[GW (G0W0 from LDA)] rock-salt RbCl [Fm-3m]: computed band-gap energy = 7.71 eV [lab value: band gap 8.5 eV (NaCl structure)]
[GLLB-SC] Ga5AlP3As3 [No. 6], (010) plane strained biaxially by +2.4%: computed band-gap energy = 1.17 eV
[PBEsol+D3(BJ)] CsNSe [Amm2]: computed band-gap energy = 0.00 eV
[HSE06@PBE] InGaSeTe [No. 160], (0001) plane strained biaxially by -1.2%: computed band-gap energy = 1.16 eV
[PBE+D3(BJ)] Ti3O4Te2 [No. 164]: computed band-gap energy = 0.00 eV
[PBE] InGaPAs [No. 8]: computed band-gap energy = 0.19 eV
[PBEsol] Sn2InN [No. 194]: computed band-gap energy = 0.00 eV
[RPBE] PdNiAg2 [No. 47], (010) plane strained biaxially by +0.8%: computed band-gap energy = 0.00 eV